Simulation summary

* amorphous Fe55B31Al14: r2SCAN (remark: a learned potential made the glass) material density 6.232 g cm⁻³, average coordination number 11.8, mean bond length 2.418 Å, formation energy per atom (E_form) -0.0446 eV/atom
* glassy Al–Zr–Si–O (22.6 at.% Al, 11.9 at.% Zr, 2.6 at.% Si and 62.9 at.% O): r²SCAN+rVV10 (remark: a learned potential made the glass) material density 3.905 g cm⁻³, Young's modulus E 134 GPa, average coordination number of the cations 5.11, mean bond length 1.927 Å, formation energy per atom (E_form) -3.33 eV/atom
* glassy In–Sn–Si–O (20.6 at.% In, 9.6 at.% Sn, 6.6 at.% Si and 63.2 at.% O): r²SCAN+rVV10 (remark: a learned potential made the glass) material density 6.010 g cm⁻³, Young's modulus E 107 GPa, average coordination number of the cations 5.43, mean bond length 2.061 Å, formation energy per atom (E_form) -2.01 eV/atom
* glassy AsSe (atomic ratio As:Se = 23:77): r²SCAN+rVV10 (remark: a learned potential made the glass) material density 4.329 g cm⁻³, Young's modulus E 13.1 GPa, average coordination number 2.23, mean bond length 2.401 Å, formation energy per atom (E_form) 0.0155 eV/atom